Computed values

Q: What does PBEsol give for diffusion of the pair of substitutional Cl and a vacancy on Cu sites along the Σ5 (310)[001] symmetric tilt grain boundary in θ-CuAl2 (remark: not checked against measurements; a path might leave an antisite behind; the defect's lowest form includes an antisite, and might come apart; a lower path may exist)?
A: The migration barrier in the easiest direction minus the bulk's is 0.21 eV and the migration barrier in the easiest direction minus the bulk's, plus the segregation energy is -0.81 eV.

Q: What does RPBE give for diffusion of the Si self-interstitial along the coincidence interface of Si-terminated NiSi2(111) with Ti-terminated TiN(111) (coincidence-site match of 7:12 surface cells, θ = 10.9°, TiN strain -2.8%, -2.8%) (remark: the same calculation in r2SCAN missed its lab check; an idealized interface; a path might leave an antisite behind; the defect's lowest form includes an antisite, and might come apart)?
A: The migration barrier in the easiest direction minus the bulk's is 0.60 eV and the migration barrier in the easiest direction minus the bulk's, plus the segregation energy is -2.27 eV.

Task: estimate the r2SCAN result for diffusion of the pair of substitutional S and a vacancy on Ru sites along the coincidence interface of RuAl(110) with Si-terminated 3C-SiC(111) (coincidence-site match of 13:20 surface cells, θ = 16.1°, SiC strain 0.8%, -1.3%) (remark: this method missed its lab check; an idealized interface; the defect's lowest form includes an antisite, and might come apart; a path might leave an antisite behind).
Answer: migration barrier in the easiest direction minus the bulk's 1.63 eV and migration barrier in the easiest direction minus the bulk's, plus the segregation energy 0.24 eV

Task: estimate the r2SCAN+rVV10 result for diffusion of the Co vacancy along the coincidence interface of B20 CoSi(001) with two sheets of graphene (4:15 interface supercell, layers twisted by 15°, graphene lattice strained 0.8% and -3%) (remark: the same calculation in r2SCAN missed its lab check; an idealized interface; the host has moments that may be an artifact; not relaxed in its magnetic state; the saddle's electronic state is unsure; r2SCAN probably overstates its magnetism; the interface was relaxed in a higher electronic state).
Answer: migration barrier in the easiest direction minus the bulk's -1.58 eV and migration barrier in the easiest direction minus the bulk's, plus the segregation energy -1.95 eV